Computed values

We ran HSE on the (110) surface of Ba2Sn3O8 in C2/m (11.4 Å film) and found that its ionisation energy is 5.89 eV.
When the (001) surface of NiVO<sub>4</sub> in C2/m (film 6.0 angstroms in thickness) is calculated with SevenNet-0 (machine-learned potential), the surface energy per unit area is 0.34 J/m^2.